DFT results

crystal  space group  case  functional  net magnetic moment μ [μB per atom]
CaCu5-type lanthanum pentanickel  P6/mmm  -0.5% (0001) biaxial strain  DFT-PBEsol  0.21